DFT results

compound; symmetry; case; theory; remark; result
AlBaCu2; R-3m; -; WC; -; "density of states within about 0.2 eV of the Fermi energy 0.546 states/eV per atom; mean carrier speed at the Fermi energy 5.406 10⁵ m/s"
Co4CuTi; F-43m; constrained to the TiCo4Pt lattice; mBEEF; doubtful; "density of states within about 0.2 eV of the Fermi energy 0.921 states/eV per atom; spin polarisation of the electronic states near the Fermi level -63.47 %; maximum site-projected spin moment 1.664 Bohr magnetons"
S2Se4Sn2Ta; C2/m; -; LDA; doubtful: it includes the strain energy of another functional's geometry; E_f -0.54 eV atom⁻¹
CuFe2Ru9; P4/mmm; under biaxial strain of -1.5% in the (001) plane; LDA; -; magnetic moment per atom 0.00 μ_B/atom